formula, space group, method, "speed of sound (shear waves, polycrystal) [km s⁻¹]", Debye temperature ΘD from the average sound velocity [K]
rhombohedral ordered CuAl1.5Ga0.5O4, "R-3m, No. 166", MACE-MPA-0 (machine-learned potential), 3.688, 572.1
triclinic Zn2Cd4Se2TeS3, "P1, No. 1", PET-MAD-S 1.6 (machine-learned potential), 1.920, 217.4
rhombohedral barium strontium lutetium oxide Ba2SrLu4O9, "R3, No. 146", PBEsol, 2.657, 354.0
orthorhombic intermetallic TaMoCo2, "Cmmm, No. 65", r2SCAN, 2.560, 362.3